{"formula": "bare Cu(100)", "case": "ordered monolayer of the amine C10H6F17N (R-NH2 → RNH2*, R = 1H,1H,2H,2H-perfluorodecyl), 3.16 molecules per nm², 1 per cell", "xc": "optB88-vdW on rev-vdW-DF2 geometries", "remark": "not checked against measurements", "energy change per molecule on reaction of the gas with the uncoated surface (negative if energy is released) [eV]": -1.98}
{"formula": "clean RuAl(110) surface", "case": "ordered monolayer of the phosphonic acid C18H39O3P (R-PO(OH)2 → RPO3H* + ½ H2, R = octadecyl), 3.19 molecules per square nanometre, with 2 in the computational cell", "xc": "BEEF-vdW on rev-vdW-DF2 geometries", "remark": "not checked against measurements; r2SCAN+rVV10's magnetism here may be an artefact", "energy change per molecule on reaction of the gas with the uncoated surface (negative if energy is released) [eV]": -2.66, "substrate work function before coating [eV]": 4.91}
{"formula": "adsorbate-free Al(111) surface", "case": "ordered monolayer of the alcohol C4H10O (R-OH → RO* + ½ H2, R = butyl), 4.84 molecules per square nanometre, with 1 in the computational cell", "xc": "r2SCAN+rVV10 on rev-vdW-DF2 geometries", "remark": "not checked against measurements; a thicker slab binds a little more weakly", "energy change per molecule on reaction of the gas with the uncoated surface (negative if energy is released) [eV]": -1.21}
{"formula": "adsorbate-free Pt(111) surface", "case": "ordered monolayer of the sulfonic acid C8H18O3S (R-SO3H → RSO3* + ½ H2, R = octyl), 5 molecules per square nanometre, with 1 in the computational cell", "xc": "BEEF-vdW on rev-vdW-DF2 geometries", "remark": "not checked against measurements; includes a rearrangement of the surface", "energy change per molecule on reaction of the gas with the uncoated surface (negative if energy is released) [eV]": -0.37}
{"formula": "uncovered (101̄0) surface of hexagonal wurtzite-type ZnO", "case": "ordered monolayer of the phosphonic acid C11H25O4P (R-PO(OH)2 → RPO3H* + H*, R = 11-hydroxyundecyl, H* on a surface anion), 2.98 molecules per square nanometre, with 1 in the computational cell", "xc": "r2SCAN+rVV10 on rev-vdW-DF2 geometries", "remark": "not checked against measurements", "energy change per molecule on reaction of the gas with the uncoated surface (negative if energy is released) [eV]": -4.29}
{"formula": "bare Ir(111)", "case": "ordered monolayer of the thiol C6HF5S (R-SH → RS* + ½ H2, R = pentafluorophenyl), 2.62 molecules per nm², 1 per cell", "xc": "r2SCAN+rVV10 on rev-vdW-DF2 geometries", "remark": "not checked against measurements; a thicker slab probably binds a little more strongly; a ring has leant over, and binds through its carbons", "energy change per molecule on reaction of the gas with the uncoated surface (negative if energy is released) [eV]": -2.48}
{"formula": "adsorbate-free Ni(111) surface", "case": "ordered monolayer of the alcohol C10H5F17O (R-OH → RO* + ½ H2, R = 1H,1H,2H,2H-perfluorodecyl), 3.21 molecules per square nanometre, with 1 in the computational cell", "xc": "BEEF-vdW on rev-vdW-DF2 geometries", "remark": "not checked against measurements", "energy change per molecule on reaction of the gas with the uncoated surface (negative if energy is released) [eV]": -0.97, "substrate work function before coating [eV]": 5.28}